Simulation summary

| Compound | Space group | Theory | Theoretical minimum vertical gap between the valence and conduction bands [eV] | Theoretical electronic band gap Eg with SOC included [eV] |
|---|---|---|---|---|
| rhombohedral Tl2CaTe2 | R-3m | HSE06 | 1.66 | 0.85 |